{"formula": "Ge₂SiN₄", "sg": "Cc", "xc": "DFT (PBE)", "bulk modulus [GPa]": 205}